DFT results

Task: estimate the r2SCAN+SOC result for SnO [P212121].
Answer: VB spin splitting 0.00 meV, spin-splitting parameter α of the valence band 0.05 eV Å, SOC-induced conduction-band spin splitting 0.00 meV and spin-splitting parameter α of the conduction band 0.22 eV Å

Task: estimate the DFT (r2SCAN) result for the 99Ru Mössbauer spectrum of BaRuGe3 [I4mm].
Answer: Ru Mössbauer shift δ (w.r.t. Ru metal) -0.34 mm/s, Ru quadrupole coupling constant 0.30 mm/s, principal EFG component Vzz at the Ru site 3.83 ×10²¹ V/m² and EFG asymmetry (Ru) 0.00

Q: What does r2SCAN+rVV10 give for Cs3Sm2TmSe6 [C2/m]?
A: The electron mass parallel to the b-axis is 0.44 m₀, the electron effective mass along the a axis is 0.44 m₀ and the effective mass of electrons along the ab-plane normal is 0.58 m₀.

Q: What does r2SCAN+rVV10 give for KCuPuSe₃ [Cmcm]?
A: The electron effective mass along the a axis is 4.3 m₀ and the conduction-band effective mass along c is 12 m₀.

Task: estimate the r2SCAN+rVV10 shifted to the HSE06 gap result for Rb₃SbSe₃ [P2₁3].
Answer: refractive index extrapolated to infinite wavelength 2.09, high-frequency dielectric constant 4.38, real part of the complex refractive index at 589 nm 2.24, Abbe number 8.8, photon energy hν at the 1 per micron onset of direct absorption 3.17 eV and theoretical absorption onset relative to the band gap 0.03 eV

Task: estimate the r2SCAN+rVV10 result for BaAg3Te3 [P63/m].
Answer: occupation n_5p per Te atom 4.8 and barycentre of the filled part of the Te 5p band referenced to the Fermi energy -2.15 eV

Task: estimate the DFT (r2SCAN) result for Nb₂V₃Mn [P6₃/mmc].
Answer: E_f -0.09 eV/atom

Q: What does DFT (r2SCAN) give for NaCdIn2(PO4)3 [C2/c]?
A: The shortest P–O bond length is 1.52 angstrom, the shortest In–O bond length is 2.07 angstrom, the shortest Cd–O bond length is 2.29 angstrom and the shortest Na–O bond length is 2.35 angstrom.

Q: What does DFT (r2SCAN) give for NaCuPuS₃ [Cmcm]?
A: The hole eff. mass (c direction) is 1.3 m₀, the mh* (∥ a) is 4.7 m₀ and the hole mass along the b-axis is 6.8 m₀.

Task: estimate the DFT (r2SCAN) result for YPTe [Pnma].
Answer: valence-band separation Ev1 − Ev2 0.00 eV

Task: estimate the r2SCAN+rVV10 result for Na₃TmI₆ [C2].
Answer: E_f -1.51 eV/atom

Task: estimate the DFT (r2SCAN) result for ZnPdF₄ [C2/c].
Answer: effective hole mass along a direction tilted 15° from the normal to the b–c plane 13 m₀ and m* of holes at 15° from the c-axis 16 m₀